Simulation summary

At the r²SCAN level, Mg impurity at the Sigma 11 (332) symmetric tilt boundary about [11̄0] in fcc Cu (replacing Cu at the most open boundary site, coverage of one solute atom per 1.20 nm²) (remark: this method missed its lab check) shows a segregation energy from a substitutional site in bulk Cu (negative if bound) of -0.48 eV. According to r²SCAN, Cr at the Cu/TaN coincidence phase boundary, (111) plane of Cu against the N-terminated (0001) plane of WC-type TaN (most open Cu site, solute density 1/0.66 nm⁻², coincidence cell 4:3, twist 30°, ε(TaN) = -0.6%, -0.6%) (remark: not checked against measurements; an idealized interface, with no sites tried inside the TaN; the two sides sheared, so it depends on the coverage) has a segregation energy from a substitutional site in bulk Cu (negative if bound) of -0.01 eV.